* monoclinic Rh3 Zn7 (space group C2/m): DFT (r2SCAN) width of hyperbolic range 0.00 eV, mean interband ε2 from 800 to 2500 nm 31
* SrPt2Bi2 (space group P4/nmm): r2SCAN+rVV10 width of hyperbolic range 0.00 eV, mean interband ε2 from 800 to 2500 nm 30
* Ca2Pt4Sn3 (space group Cmce): DFT (r2SCAN) width of hyperbolic range 0.00 eV, mean interband ε2 from 800 to 2500 nm 41
* tetragonal Ba2 Ca1 Zn1 (space group P4/mmm): DFT (r2SCAN) width of hyperbolic range 0.00 eV, mean interband ε2 from 800 to 2500 nm 27
* tetragonal Pd1 Rh1 Ti2 (space group P4/mmm): DFT (r2SCAN) width of hyperbolic range 0.00 eV, mean interband ε2 from 800 to 2500 nm 36
* tetragonal Ga3 Ni2 Ru1 (space group P4/mmm): DFT (r2SCAN) width of hyperbolic range 0.00 eV, mean interband ε2 from 800 to 2500 nm 25
* tetragonal Au1 Fe1 Ni2 (space group I4/mmm): DFT (r2SCAN) width of hyperbolic range 0.00 eV, mean interband ε2 from 800 to 2500 nm 32
* monoclinic Ga4 Pt3 (space group C2/m): DFT (r2SCAN) width of hyperbolic range 0.00 eV, mean interband ε2 from 800 to 2500 nm 36
* tetragonal Ge1 La1 Zn2 (space group P4/mmm): DFT (r2SCAN) width of hyperbolic range 0.00 eV, mean interband ε2 from 800 to 2500 nm 43
* orthorhombic Mg1 Pt1 Sc1 (space group Pnma): DFT (r2SCAN) width of hyperbolic range 0.00 eV, mean interband ε2 from 800 to 2500 nm 44
* ScZr12In3 (space group P4/mmm): DFT (r2SCAN) width of hyperbolic range 0.00 eV, mean interband ε2 from 800 to 2500 nm 53
* SrPd2Bi3 (space group C2/m): r2SCAN+rVV10 width of hyperbolic range 0.00 eV, mean interband ε2 from 800 to 2500 nm 47
* KFeTc2O8 (space group C2/m): r2SCAN+U width of hyperbolic range 0.11 eV, mean interband ε2 from 800 to 2500 nm 3.0
* orthorhombic Ge2 Ni5 Sr1 (space group Immm): DFT (r2SCAN) width of hyperbolic range 0.00 eV, mean interband ε2 from 800 to 2500 nm 44
* trigonal Cu2 Rb1 Sb2 Y1 (space group P-3m1): r2SCAN+rVV10 width of hyperbolic range 0.38 eV, mean interband ε2 from 800 to 2500 nm 1.7
* tetragonal Sb5 Ti11 (space group I422): DFT (r2SCAN) width of hyperbolic range 0.00 eV, mean interband ε2 from 800 to 2500 nm 37
* hexagonal Ag1 Al3 Ca2 (space group P6_3/mmc): DFT (r2SCAN) width of hyperbolic range 0.00 eV, mean interband ε2 from 800 to 2500 nm 50
* rhombohedral Au2 La2 Zn15 (space group R-3m): DFT (r2SCAN) width of hyperbolic range 0.00 eV, mean interband ε2 from 800 to 2500 nm 57
* MgRh2PtB (space group P4/mmm): DFT (r2SCAN) width of hyperbolic range 0.00 eV, mean interband ε2 from 800 to 2500 nm 22
* tetragonal O1 P4 Sc5 (space group I4): DFT (r2SCAN) width of hyperbolic range 0.00 eV, mean interband ε2 from 800 to 2500 nm 6.5
* trigonal Mg1 S16 Ti8 (space group P-3m1): r2SCAN+rVV10 width of hyperbolic range 0.20 eV, mean interband ε2 from 800 to 2500 nm 4.9
* orthorhombic Nb12 Pt3 Rh1 (space group Pmmm): DFT (r2SCAN) width of hyperbolic range 0.00 eV, mean interband ε2 from 800 to 2500 nm 71
* tetragonal Ca5 Ge1 Pt2 (space group I4/mcm): DFT (r2SCAN) width of hyperbolic range 0.00 eV, mean interband ε2 from 800 to 2500 nm 20
* tetragonal Ir4 Sc3 Zn1 (space group P4/mmm): DFT (r2SCAN) width of hyperbolic range 0.00 eV, mean interband ε2 from 800 to 2500 nm 35
* SrAg3Al2 (space group Cmcm): DFT (r2SCAN) width of hyperbolic range 0.00 eV, mean interband ε2 from 800 to 2500 nm 33
* Ca3Ag5Ga6 (space group Immm): DFT (r2SCAN) width of hyperbolic range 0.00 eV, mean interband ε2 from 800 to 2500 nm 53
* ScRhIn4Ga (space group P4/mmm): DFT (r2SCAN) width of hyperbolic range 0.00 eV, mean interband ε2 from 800 to 2500 nm 30
* tetragonal Co3 Zn4 (space group I4/mmm): DFT (r2SCAN) width of hyperbolic range 0.00 eV, mean interband ε2 from 800 to 2500 nm 33
* hexagonal Ba1 Sn1 Zn1 (space group P6_3/mmc): DFT (r2SCAN) width of hyperbolic range 0.00 eV, mean interband ε2 from 800 to 2500 nm 14
* tetragonal Eu1 N1 Ni2 Si2 (space group I4/mmm): DFT (r2SCAN) width of hyperbolic range 0.00 eV, mean interband ε2 from 800 to 2500 nm 27
* tetragonal Sb (space group I4_1/amd): r2SCAN+rVV10 width of hyperbolic range 0.00 eV, mean interband ε2 from 800 to 2500 nm 35
* hexagonal B6 Ta2 V1 (space group P6/mmm): DFT (r2SCAN) width of hyperbolic range 0.00 eV, mean interband ε2 from 800 to 2500 nm 47